Simulation summary

Cs2PbF6 (P-3m1, trigonal) by HSE06 → calculated bandgap energy 5.94 eV
LiVIrIn (F-43m, cubic) by HSE06 → calculated bandgap energy 0.97 eV
Pb3SnS3I2 (P3m1, trigonal) by HSE06 → calculated bandgap energy 1.17 eV
GeSb2O6 (P312, trigonal) by r2SCAN → calculated bandgap energy 2.12 eV
BaCu2P4 (Fddd, orthorhombic) by r2SCAN+rVV10 → calculated bandgap energy 0.00 eV
PaTaTc2 (Fm-3m, cubic) by r2SCAN → calculated bandgap energy 0.00 eV
SrHg2Al2 (I4/mmm, tetragonal) by r2SCAN → calculated bandgap energy 0.00 eV
Ti2InB2 (P-6m2, hexagonal) by r2SCAN → calculated bandgap energy 0.00 eV